With HSE06, we obtain for Li2CrCl4 [C2/m] a formation energy from the elements of -1.7 eV per atom.
Calculations on Mg3In2O6 [R3m] with HSE06 yield a formation energy from the elements of -2.2 eV per atom.
With PET-OMat-S (machine-learned potential), we obtain for Ga2STe2 [Imm2] a formation energy from the elements of -0.4 eV per atom.
Calculations on SnGeSeTe [Pmmm] with r2SCAN-L yield a formation energy from the elements of -0.2 eV per atom.
Calculations on Cd4S3 [R-3m] with HSE06 yield a formation energy from the elements of -0.5 eV per atom.
Calculations on GaAlB2As4 [Imm2] with r2SCAN+D4 (remark: doubtful: it includes the strain energy of another functional's geometry) yield a formation energy from the elements of -0.1 eV per atom.
Calculations on Ti2PtNi [P21/m] with PBEsol yield a formation energy from the elements of -0.7 eV per atom.
Calculations on PtSn2Ta2S10 [P-3m1] with LDA (remark: doubtful: it includes the strain energy of another functional's geometry) yield a formation energy from the elements of -0.7 eV per atom.
Calculations on CePt2Zn3 [P6/mmm] with MACE-MPA-0 (machine-learned potential) yield a formation energy from the elements of -0.7 eV per atom.
With PBEsol, we obtain for Sc2SbAs [R-3m] a formation energy from the elements of -1.2 eV per atom.
With AM05, we obtain for Ni7AuIn4 [P-6m2] (remark: doubtful: it includes the strain energy of another functional's geometry) a formation energy from the elements of 0.0 eV per atom.
With PBEsol, we obtain for LuRu2GeSi [I4mm] a formation energy from the elements of -0.7 eV per atom.
Calculations on Rb2CrV4O13 [C2] with PBE+U yield a formation energy from the elements of -2.3 eV per atom.
With HSE06, we obtain for Nb2Ru3Mo4 [P-3m1] a formation energy from the elements of 0.1 eV per atom.
Calculations on SbAuF6 [Fm-3m] with PBEsol yield a formation energy from the elements of -1.7 eV per atom.
With HSE06, we obtain for SnSi4Ge4C [Cm] a formation energy from the elements of 0.2 eV per atom.
Calculations on Ru2NiCu5 [P3m1] with HSE06 (remark: doubtful: it includes the strain energy of another functional's geometry) yield a formation energy from the elements of 0.2 eV per atom.
Calculations on Pb8S5Se3 [C2/m] (C2/m configuration, 38% heteroatomic pairs) with PBEsol yield a formation energy from the elements of -0.5 eV per atom.
With r2SCAN, we obtain for InAlTe2 [R-3m] a formation energy from the elements of -0.3 eV per atom.
Calculations on Mo2RhPt [Cmmm] with RPA@r2SCAN yield a formation energy from the elements of -0.3 eV per atom.
Calculations on LaAgOSe [P4/nmm] with PBEsol yield a formation energy from the elements of -2.1 eV per atom.
With MS1, we obtain for CoPt2In3 [P-3m1] (remark: doubtful: it includes the strain energy of another functional's geometry) a formation energy from the elements of -0.3 eV per atom.
Calculations on RuPt6Ni [P4/mmm] with PET-OMat-S (machine-learned potential) yield a formation energy from the elements of 0.0 eV per atom.
With r2SCAN, we obtain for MoFe2Pt [I-4m2] (remark: doubtful) a formation energy from the elements of 0.0 eV per atom.